Q: What does DFT (PBE) give for K1 Na2 Nb3 S9 (P3m1, No. 156)?
A: The directionally averaged hole effective mass (harmonic mean) is 0.688 m₀.

Task: estimate the AM05 result for Hg1 N2 Ti1 (P3m1, No. 156) (remark: doubtful).
Answer: directionally averaged hole effective mass (harmonic mean) 1.850 m₀

Task: estimate the DFT (PBE) result for BaSrF2Cl2 (Imma).
Answer: directionally averaged hole effective mass (harmonic mean) 1.495 m₀, isotropic shear modulus μ (Hill approximation) 18.57 GPa, E<sub>Hill</sub> 48.67 GPa, maximum zone-centre phonon frequency ω<sub>max</sub> of the modelled cell 296.4 cm-1, ΔH<sub>mix</sub> relative to SrFCl (P4/nmm) and BaFCl (P4/nmm) 10.55 meV/atom and ν<sub>VRH</sub> 0.311

Q: What does PBE+D3 give for Cs1 F4 H2 K1 (I422, No. 97) (remark: doubtful)?
A: The directionally averaged hole effective mass (harmonic mean) is 3.485 m₀.

Task: estimate the PBE+D3 result for Bi4S3Se3 (C2/m) (remark: doubtful: the gap is so narrow that the bands may be inverted).
Answer: directionally averaged hole effective mass (harmonic mean) 0.151 m₀

Task: estimate the rev-vdW-DF2 result for Bi3SbS6 (Cm).
Answer: directionally averaged hole effective mass (harmonic mean) 0.944 m₀

Q: What does r²SCAN+D3(BJ) give for beta-gallium(II) sulfide (P6<sub>3</sub>/mmc, No. 194)?
A: The directionally averaged hole effective mass (harmonic mean) is 0.421 m₀.

Q: What does LDA+U give for ZrTi3O8 (C222) (remark: doubtful)?
A: The directionally averaged hole effective mass (harmonic mean) is 2.601 m₀.

Task: estimate the PBE+D3(BJ) result for Hf2 S6 Zr1 (C2/m, No. 12).
Answer: directionally averaged hole effective mass (harmonic mean) 0.638 m₀

Q: What does DFT-LDA give for As1 Nb2 O8 P1 (Pc, No. 7) (remark: doubtful)?
A: The directionally averaged hole effective mass (harmonic mean) is 2.693 m₀.

Task: estimate the DFT (PBE) result for SnHf2SiO8 (Pmmm).
Answer: directionally averaged hole effective mass (harmonic mean) 2.393 m₀, isotropic shear modulus μ (Hill approximation) 97.68 GPa, E<sub>Hill</sub> 253.5 GPa, maximum zone-centre phonon frequency ω<sub>max</sub> of the modelled cell 848.7 cm-1, ν<sub>VRH</sub> 0.297 and longitudinal acoustic velocity (polycrystalline average) 6.712 km/s

Q: What does mBJ give for ZnAl2Se4 (C2) (remark: doubtful)?
A: The directionally averaged hole effective mass (harmonic mean) is 0.664 m₀.

Task: estimate the PBE+D3 result for Cs4SnPbCl12 (P4/mmm) (remark: doubtful).
Answer: directionally averaged hole effective mass (harmonic mean) 1.755 m₀

Task: estimate the DFT-LDA result for a 2D sheet of coccinite (mercuric iodide) (2-layer stack).
Answer: directionally averaged hole effective mass (harmonic mean) 0.932 m₀

Task: estimate the DFT-LDA result for Cd2Al4Se3S5 (Cm) (remark: doubtful).
Answer: directionally averaged hole effective mass (harmonic mean) 0.583 m₀

Task: estimate the DFT (r2SCAN) result for Ga3 In1 P2 Sb2 (Fmm2, No. 42) (remark: doubtful: the gap is so narrow that the bands may be inverted).
Answer: directionally averaged hole effective mass (harmonic mean) 0.083 m₀

Task: estimate the DFT (PBEsol) result for Cd1 Ga1 In1 Se4 (I-4, No. 82).
Answer: directionally averaged hole effective mass (harmonic mean) 0.242 m₀, isotropic shear modulus μ (Hill approximation) 18.54 GPa, E<sub>Hill</sub> 47.01 GPa, c<sub>11</sub> 48.55 GPa, c<sub>12</sub> 27.05 GPa and c<sub>13</sub> 25.93 GPa

Q: What does DFT (PBEsol) give for CsSrCl<sub>3</sub> (cesium strontium chloride) (Cmcm, No. 63)?
A: The directionally averaged hole effective mass (harmonic mean) is 1.559 m₀, the isotropic shear modulus μ (Hill approximation) is 7.94 GPa, the E<sub>Hill</sub> is 20.90 GPa, the ν<sub>VRH</sub> is 0.315 and the longitudinal acoustic velocity (polycrystalline average) is 3.001 km/s.

Task: estimate the DFT (r2SCAN) result for Al2 As4 Ga1 In2 Sb1 (Cm, No. 8).
Answer: directionally averaged hole effective mass (harmonic mean) 0.142 m₀ and ΔH<sub>mix</sub> relative to In<sub>2</sub>Ga<sub>3</sub>As<sub>4</sub>Sb (Cm) and In<sub>2</sub>Al<sub>3</sub>As<sub>4</sub>Sb (Cm) 8.990 meV/atom

Task: estimate the DFT (PBE) result for Ge4 Li4 Nb1 O20 Ta3 (Pm, No. 6).
Answer: directionally averaged hole effective mass (harmonic mean) 2.634 m₀ and ΔH<sub>mix</sub> relative to LiGeNbO<sub>5</sub> (Pnma) and LiGeTaO<sub>5</sub> (Pnma) 0.477 meV/atom

Task: estimate the DFT-LDA result for a 2D sheet of BN (boron nitride) (Fmm2, No. 42) (2-layer stack).
Answer: directionally averaged hole effective mass (harmonic mean) 0.657 m₀

Q: What does DFT-LDA give for a 2D sheet of Sb<sub>2</sub>Te<sub>3</sub> (antimony telluride) (R-3m, No. 166) (3-layer stack) (remark: doubtful: the gap is so narrow that the bands may be inverted)?
A: The directionally averaged hole effective mass (harmonic mean) is 0.358 m₀.

Task: estimate the DFT (PBE) result for zabuyelite (lithium carbonate) (remark: doubtful).
Answer: directionally averaged hole effective mass (harmonic mean) 5.518 m₀

Task: estimate the DFT (PBEsol) result for ordered Na<sub>2</sub>Se<sub>0.75</sub>S<sub>0.25</sub> (Pm-3m, No. 221) (remark: doubtful).
Answer: directionally averaged hole effective mass (harmonic mean) 0.779 m₀

Task: estimate the DFT (PBEsol) result for Al1 In1 N3 Sc1 (P3m1, No. 156) (remark: doubtful).
Answer: directionally averaged hole effective mass (harmonic mean) 0.686 m₀

Task: estimate the DFT-LDA result for CuAg2TaS2Te2 (Cmm2).
Answer: directionally averaged hole effective mass (harmonic mean) 0.454 m₀ and ΔH<sub>mix</sub> relative to Cu<sub>3</sub>TaS<sub>2</sub>Te<sub>2</sub> (Cmm2) and Ag<sub>3</sub>TaS<sub>2</sub>Te<sub>2</sub> (Cmm2) -10.78 meV/atom

Q: What does DFT (PBEsol) give for Cs1 P2 S6 Tl1 (Imm2, No. 44) (remark: doubtful)?
A: The directionally averaged hole effective mass (harmonic mean) is 1.326 m₀ and the ν<sub>VRH</sub> is 0.298.

Task: estimate the DFT (PBEsol) result for Hf2ZrGeSi2N8 (C2) (remark: doubtful).
Answer: directionally averaged hole effective mass (harmonic mean) 1.348 m₀

Task: estimate the DFT (PBE) result for Al5InP6 (Cm).
Answer: directionally averaged hole effective mass (harmonic mean) 0.329 m₀

Task: estimate the DFT-LDA result for Al1 In1 N6 Sc2 Y2 (P2/m, No. 10) (remark: doubtful).
Answer: directionally averaged hole effective mass (harmonic mean) 0.459 m₀

Task: estimate the DFT (PBE) result for Au1 Cs1 Li2 S2 (C2/m, No. 12).
Answer: directionally averaged hole effective mass (harmonic mean) 1.631 m₀

Task: estimate the DFT (PBE) result for SiCO4 (Cc) (remark: doubtful).
Answer: directionally averaged hole effective mass (harmonic mean) 3.139 m₀